(112)-oriented tetragonal CaMgAl3 surface (I-4m2), slab: large / the study of adsorption in BEEF-vdW (on RPBE's structures) / spread of the adsorption energy of O over BEEF-vdW's ensemble: 0.51 eV
orthorhombic CdZn2S3 (Cmc21) / a fit to the RPA's screening (on r²SCAN's bands) / inverse range of the screening: 1.26 Å⁻¹